Calculated properties

orthorhombic chromium tetraboride (CrB4) (Immm, No. 71), (110) face, 9.7 Å thick / r²SCAN (remark: doubtful: it includes the strain energy of another functional's geometry) / surface energy: 2.45 J/m2
PtCuAl2 (P21), (001) surface, 4.8 Å film / PET-MAD-S 1.6 (machine-learned potential) / surface energy: 1.31 J/m2
rhombohedral Hf4C3N (11-20) (R-3m, No. 166), 8.2 Å thick / LDA (remark: doubtful: it includes the strain energy of another functional's geometry) / surface energy: 3.83 J/m2
HfO2 (P42/nmc), (100) surface, 3.5 Å film / PBE (remark: doubtful: it includes the strain energy of another functional's geometry) / surface energy: 1.04 J/m2
Ga2CO (R3m), (11-20) surface, 8.2 Å film / MACE-MPA-0 (machine-learned potential) / surface energy: 0.81 J/m2
orthorhombic In3PAsSb (010) (Imm2, No. 44), 4.4 Å thick / PBEsol / surface energy: 0.45 J/m2
monoclinic CdMg2O3 (100) (C2/m, No. 12), 6.6 Å thick / revPBE (remark: doubtful: it includes the strain energy of another functional's geometry) / surface energy: 0.43 J/m2
trigonal PdCoNi (11-20) (P3m1, No. 156), 6.6 Å thick / EAM (force field) / surface energy: 1.87 J/m2
trigonal MoTiN2 (10-10) (P-3m1, No. 164), 9.7 Å thick / PBE (remark: doubtful: it includes the strain energy of another functional's geometry) / surface energy: 2.08 J/m2
zinc-blende aluminum phosphide (110), 3.9 Å thick / LDA (remark: doubtful: it includes the strain energy of another functional's geometry) / surface energy: 0.89 J/m2
tetragonal NiAuLi2O4 (100) (I-4m2, No. 119), 4.3 Å thick / r²SCAN (remark: doubtful: it includes the strain energy of another functional's geometry) / surface energy: 0.61 J/m2
cubic AlRu2Mo (110) (Fm-3m, No. 225), 4.3 Å thick / PBE (remark: doubtful: it includes the strain energy of another functional's geometry) / surface energy: 2.08 J/m2
monoclinic indium monotelluride (InTe) (C2/m, No. 12), (110) face, 8.3 Å thick / r2SCAN+rVV10 (remark: doubtful: it includes the strain energy of another functional's geometry) / surface energy: 0.28 J/m2
Ti2GeSi3 (P2/c), (001) surface, 8.6 Å film / PBEsol / surface energy: 2.01 J/m2
orthorhombic NiCoSi2 (010) (Pmc21, No. 26), 5.7 Å thick / PBE (remark: doubtful: it includes the strain energy of another functional's geometry) / surface energy: 3.13 J/m2
orthorhombic silica (SiO2) (Pna21, No. 33), (010) face, 10.7 Å thick / PW91 / surface energy: 2.04 J/m2; vs experimental value: SiO2 (phase not stated): mean surface energy 0.287 J/m² (surface free energy in vacuo)